{"compound": "silicon nitride (Si3N4)", "system": "recoiling N atom, β-Si3N4 structure, on a threefold axis, bonded to 3 Si, 182-atom cell at 0 K, kicked along [-0.01 0.26 -0.26 -1], 64° from pointing at a bonded neighbour, on a line that passes 1.5 Å from the N atom 2.4 Å ahead, one trajectory after a recoil of 17.2 eV", "method": "r²SCAN molecular dynamics", "potential energy increase ΔU with respect to the ideal lattice after 2.97 fs [eV]": 1.97, "potential energy increase ΔU with respect to the ideal lattice after 3.74 fs [eV]": 2.79, "potential energy increase ΔU with respect to the ideal lattice after 5.36 fs [eV]": 4.46, "potential energy increase ΔU with respect to the ideal lattice after 8.02 fs [eV]": 7.01, "potential energy increase ΔU with respect to the ideal lattice after 12.28 fs [eV]": 10.69, "potential energy increase ΔU with respect to the ideal lattice after 18.43 fs [eV]": 13.20}
{"compound": "alumina (Al2O3)", "system": "recoiling Al atom, corundum structure, bonded to 6 O, 190-atom cell at 0 K, kicked along [1 -0.12 -0.88 -0.05], 38° from pointing at a bonded neighbour, on a line that passes 0.8 Å from the Al atom 2.7 Å ahead, one trajectory after a recoil of 81 eV", "method": "r2SCAN", "remark": "not checked against measurements", "highest potential energy of any trajectory frame, referenced to the ideal crystal [eV]": 55.07}
{"compound": "SiC", "space_group": "P63mc", "system": "recoiling Si atom, 4H polytype, on one of the polytype's inequivalent sites, bonded to 4 C, 192-atom cell at 0 K, kicked along [0.83 -1 0.17 -0.06], 51° from pointing at a bonded neighbour, on a line that passes 0.6 Å from the C atom 3.6 Å ahead, one trajectory after a recoil of 51.4 eV", "method": "r²SCAN molecular dynamics", "potential energy increase ΔU with respect to the ideal lattice after 36.64 fs [eV]": 37.00, "potential energy increase ΔU with respect to the ideal lattice after 55.07 fs [eV]": 38.96, "potential energy increase ΔU with respect to the ideal lattice after 82.13 fs [eV]": 35.10, "potential energy increase ΔU with respect to the ideal lattice after 123.72 fs [eV]": 33.57, "potential energy increase ΔU with respect to the ideal lattice after 185.9 fs [eV]": 29.98, "potential energy increase ΔU with respect to the ideal lattice after 276.83 fs [eV]": 25.45}
{"compound": "ordered Si0.5Ge0.5", "space_group": "F-43m, cubic", "system": "recoiling Ge atom, bonded to 4 Si, 144-atom cell at 0 K, kicked along [-0.08 -1 -0.75], 33° from pointing at a bonded neighbour, on a line that passes 0.6 Å from the Ge atom 3.9 Å ahead, one trajectory after a recoil of 17.2 eV", "method": "RPBE on r²SCAN geometries", "remark": "not checked against measurements", "highest potential energy of any trajectory frame, referenced to the ideal crystal [eV]": 12.38}
{"compound": "hafnium oxide (HfO2)", "system": "recoiling O atom, monoclinic baddeleyite structure, axes a < b < c, β = 99°, bonded to 4 Hf, 192-atom cell at 0 K, kicked along [1 0.07 0.37], 61° from pointing at a bonded neighbour, on a line that passes 0.9 Å from the O atom 2.8 Å ahead, one trajectory after a recoil of 27.1 eV", "method": "r²SCAN molecular dynamics", "potential energy increase ΔU with respect to the ideal lattice after 2.49 fs [eV]": 1.02, "potential energy increase ΔU with respect to the ideal lattice after 3.74 fs [eV]": 2.12, "potential energy increase ΔU with respect to the ideal lattice after 5.64 fs [eV]": 4.37, "potential energy increase ΔU with respect to the ideal lattice after 8.29 fs [eV]": 8.36, "potential energy increase ΔU with respect to the ideal lattice after 12.77 fs [eV]": 12.67, "potential energy increase ΔU with respect to the ideal lattice after 19.17 fs [eV]": 20.52}
{"compound": "magnesium oxide (MgO)", "space_group": "Fm-3m, cubic", "system": "recoiling O atom, bonded to 6 Mg, 184-atom cell at 0 K, kicked about 3° off [111], 53° from pointing at a bonded neighbour, on a line that passes 0.2 Å from the Mg atom 3.6 Å ahead, one trajectory after a recoil of 67.5 eV", "method": "r²SCAN molecular dynamics", "potential energy increase ΔU with respect to the ideal lattice after 28.15 fs [eV]": 38.88, "potential energy increase ΔU with respect to the ideal lattice after 41.48 fs [eV]": 42.52, "potential energy increase ΔU with respect to the ideal lattice after 63.78 fs [eV]": 46.34, "potential energy increase ΔU with respect to the ideal lattice after 93.21 fs [eV]": 39.37, "potential energy increase ΔU with respect to the ideal lattice after 138.66 fs [eV]": 26.78, "potential energy increase ΔU with respect to the ideal lattice after 208.02 fs [eV]": 26.69}
{"compound": "silicon (Si)", "space_group": "Fd-3m, cubic", "system": "recoiling Si atom, bonded to 4 Si, 144-atom cell at 0 K, kicked along [-0.6 1 -0.49], 18° from pointing at a bonded neighbour, on a line that passes 0.7 Å from the Si atom 2.2 Å ahead, one trajectory after a recoil of 14.3 eV", "method": "HSE06 on r²SCAN geometries", "remark": "not checked against measurements", "highest potential energy of any trajectory frame, referenced to the ideal crystal [eV]": 12.12}
{"compound": "aluminum nitride (AlN)", "space_group": "P6_3mc, hexagonal", "system": "recoiling N atom, wurtzite structure, bonded to 4 Al, 192-atom cell at 0 K, kicked about 3° off [000-1], 3° from pointing at a bonded neighbour, on a line that passes 0.1 Å from the Al atom 1.9 Å ahead, one trajectory after a recoil of 117 eV", "method": "r²SCAN molecular dynamics", "potential energy increase ΔU with respect to the ideal lattice after 2.25 fs [eV]": 29.81, "potential energy increase ΔU with respect to the ideal lattice after 3.47 fs [eV]": 76.69, "potential energy increase ΔU with respect to the ideal lattice after 5.23 fs [eV]": 33.24, "potential energy increase ΔU with respect to the ideal lattice after 7.95 fs [eV]": 10.82, "potential energy increase ΔU with respect to the ideal lattice after 11.56 fs [eV]": 35.50, "potential energy increase ΔU with respect to the ideal lattice after 17.52 fs [eV]": 55.22}
{"compound": "silica (SiO2)", "system": "recoiling O atom, α-quartz structure, bonded to 2 Si, 180-atom cell at 0 K, kicked along [-0.02 0.02 0.01 -1], 43° from pointing at a bonded neighbour, on a line that passes 1.1 Å from the Si atom 1.2 Å ahead, one trajectory after a recoil of 22.6 eV", "method": "PBEsol on r²SCAN geometries", "remark": "not checked against measurements", "highest potential energy of any trajectory frame, referenced to the ideal crystal [eV]": 16.49}
{"compound": "germanium (Ge)", "space_group": "Fd-3m, cubic", "system": "recoiling Ge atom, bonded to 4 Ge, 144-atom cell at 0 K, kicked along [-1 -0.48 0.9], 16° from pointing at a bonded neighbour, on a line that passes 0.7 Å from the Ge atom 2.4 Å ahead, one trajectory after a recoil of 13.1 eV", "method": "r²SCAN molecular dynamics", "potential energy increase ΔU with respect to the ideal lattice after 6.87 fs [eV]": 1.25, "potential energy increase ΔU with respect to the ideal lattice after 8.87 fs [eV]": 2.21, "potential energy increase ΔU with respect to the ideal lattice after 13.22 fs [eV]": 4.99, "potential energy increase ΔU with respect to the ideal lattice after 18.67 fs [eV]": 7.06, "potential energy increase ΔU with respect to the ideal lattice after 28.16 fs [eV]": 3.87, "potential energy increase ΔU with respect to the ideal lattice after 40.74 fs [eV]": 3.74}
{"compound": "gallium arsenide (GaAs)", "space_group": "F-43m, cubic", "system": "recoiling As atom, bonded to 4 Ga, 144-atom cell at 0 K, kicked about 3° off [100], 52° from pointing at a bonded neighbour, on a line that passes 1.9 Å from the Ga atom 4.3 Å ahead, one trajectory after a recoil of 13.1 eV", "method": "r²SCAN molecular dynamics", "potential energy increase ΔU with respect to the ideal lattice after 62.1 fs [eV]": 8.44, "potential energy increase ΔU with respect to the ideal lattice after 92.14 fs [eV]": 10.32, "potential energy increase ΔU with respect to the ideal lattice after 137.14 fs [eV]": 10.84, "potential energy increase ΔU with respect to the ideal lattice after 204.64 fs [eV]": 11.01, "potential energy increase ΔU with respect to the ideal lattice after 302.14 fs [eV]": 10.00, "potential energy increase ΔU with respect to the ideal lattice after 452.14 fs [eV]": 10.10}